Simulation summary

When a C atom (bonded to H and 2 C, and to N of the surface) of intact adsorbed RuCp2 on clean β-Si₃N₄(0001) surface (0.67 nm⁻² coverage) is calculated with HSE06 ΔSCF on r²SCAN+rVV10 geometries (remark: not checked against measurements; the surface is metastable, as it has a lower form; partly dissociated, with a bond stretched by over 18%), the core-level C 1s binding-energy shift (relative to C bonded to H, 2 C and Ru in gaseous RuCp2) is 1.27 eV.
We ran r²SCAN on a free-standing (110) slab, 1.14 nm thick, of copper (space group #225) (9-atomic-layer slab, ordered F adsorption on the top side at 5.5 × 10¹⁴ atoms/cm², conduction along [1-10] at 300 K, site-projected within atomic spheres) and found that its G_layer/G_total (ballistic, layer 6 from the top) is 11.2 %, its G_layer/G_total (ballistic, layer 7 from the top) is 11.0 %, its G_layer/G_total (ballistic, layer 8 from the top) is 11.4 % and its G_layer/G_total (ballistic, layer 9 from the top) is 10.6 %.
We ran r²SCAN on r²SCAN+rVV10 geometries on a C atom (in C4H9O2Sb; bonded to 2 H, O and C) of the adsorbed product of the step O-Sb(OEt)2* + H → O-Sb(OEt)(OCHMe)* + H2 (earlier: Sb(OEt)3 binds at O-H and loses OEt as EtOH) on SiO₂(101) (α-cristobalite, single SiOH: 4.9 nm⁻²) (0.61 nm⁻² coverage) (remark: the product may have lower forms; less sure, as electrons probably drifted into a level that the hole pulls down) and found that its net Bader charge of the core-ionized carbon atom, core-hole charge included is -0.56 e and its increase in the adsorbate's Bader electron population with the core hole (an overestimate of the charge transfer) is 0.10.
When the reaction Al-O + H2O → Al-OH + H-O of one molecule with one Al-O bond in amorphous LaAlO3 (lowest found in a search over such bonds) is calculated with PBE0-D3(BJ) on r²SCAN+rVV10 geometries (remark: barely checked against measurements; a learned potential made the glass; probably about 0.2 eV too low, to judge by coupled cluster on molecules; the search is unsure in glasses with a metal; the molecule may have easier ways to react; the attacked bond doesn't fully break; the energy may include a settling of the glass), the transition state energy ETS (referenced to the free gas and pristine glass) is -0.39 eV.
We ran LC-ωPBE-D3(BJ)/SMD//B3LYP-D4 on silicon–silicon bond cleavage of SiH₃–SiH₃ by water in aqueous solution, modelling silicon (1 additional explicit water molecule(s), neat water, direct mechanism without adduct) (remark: this method missed its lab check) and found that its largest free energy barrier at 25 °C measured from the reactants or any preceding minimum is 169.0 kJ/mol and its log10(k_Eyring/s⁻¹) per bond at 25 °C in pure water is -16.8.
When substitutional magnesium on the aluminum site in ordered AlSb₀.₅As₀.₅ (space group #115) (atomically ordered alloy) is calculated with r²SCAN+rVV10, the N_unpaired (q = 0) is 1 and the N_unpaired (q = -1) is 0.0.
When Rh(CH₂CHCH₂)(CO)₂* dissociation to Rh(CH₂CHCH)(CO)₂* + H* on NH/Rh(211) with 7.5 NH species/nm² (periodic surface cell of 1.07 square nanometres) is calculated with r²SCAN+rVV10//rev-vdW-DF2 (remark: the same calculation in rev-vdW-DF2 missed its lab check on clean surfaces' barriers; the layer rearranges into a higher form than its reference, and a lower one may exist; the slab's lower magnetic state isn't used; it binds differently on the clean surface), the transition-state destabilisation relative to the clean surface, both energies referenced to the gas (positive = less stable) is 2.86 eV.
When the TiN/Al₀.₈₆B₀.₁₄N/TiN stack in short circuit ((0001)-oriented wurtzite film, N-terminated (111) electrodes) (single-domain film of 8 cation layers, zigzag-chain ordering of the minority cation, NaCl-type TiN coherently strained to the film) is calculated with HSE06 band edges on the r²SCAN+rVV10 line-up (remark: this method missed its lab check; an electrode reconstructed; an interface reacted), the conduction-band offset from the electrode Fermi level (P away from the interface) is 3.73 eV, the Schottky barrier for electrons ΦBn (P toward the contact) is 3.71 eV, the hole barrier height for polarization directed away from the interface is 2.17 eV and the hole Schottky barrier height with polarization pointing toward the interface is 2.19 eV.
We ran r²SCAN+rVV10 on a slab of hexagonal wurtzite Al₀.₈₆B₀.₁₄N(0001) in contact on both sides with the N-terminated surface of short-circuited MoN(0001) electrodes (film of 8 cation planes, ordered alloy, rarer cation arranged in zigzag chains, MoN in the NiAs structure strained in-plane to the film, abrupt interfaces and a single domain, plane 1 at the interface P points away from) (remark: not checked against measurements; the electrode is strained by up to 6.4%; an electrode reconstructed) and found that its mean net Bader charge on the cations of cation layer 7 is 2.37 e and its mean net Bader charge on the cations of cation layer 8 is 2.38 e.
When Zn on Hf's site near the interface of amorphous HfO2 on amorphous InGaZn4O7 (1.1 Å into the amorphous HfO2 from interface 2, at a site bonded to 6 O) is calculated with HSE06 (remark: one site in one model; a metastable level; involves a charge at which the stack's own anions bond to each other; this method missed its lab check), the 0/-1 CTL referenced to the VBM of amorphous InGaZn₄O₇ is 1.51 eV, the trap level (0/-1) below EC of a-InGaZn₄O₇ is 0.96 eV, the 0/-1 CTL referenced to the VBM of amorphous HfO₂ is 1.50 eV and the trap level (0/-1) below EC of a-HfO₂ is 4.06 eV.
We ran r²SCAN on C on O's site next to a vacancy of O in wurtzite BeO (space group P63mc) (in the lowest form on its migration path) (remark: a rival form or path lies close; not checked against measurements) and found that its lowest principal value of the elastic dipole tensor for q = -2, EF = E_VBM (positive = expansive) is 1.1 eV, its middle principal elastic dipole moment at charge -2, Fermi level at VBM (sign convention: positive expands the crystal) is 14.2 eV and its highest principal component of the elastic dipole tensor, P_max (charge state -2, Fermi level at the valence band maximum, positive for expansion of the host) is 16.9 eV.
We ran RPBE ΔSCF on r²SCAN+rVV10 geometries on a Ru atom (bonded to 4 O) of intact adsorbed RuO4 on bare Al(111) (coverage 0.91 per nm²) (remark: not checked against measurements; at best metastable, as a reacted form is lower; less sure for a transition metal in a compound) and found that its shift in Ru 3d5/2 core ionisation energy (binding energy plus adsorbate-free surface work function) relative to ruthenium attached to 4 O in RuO₄ gas is -9.09 eV.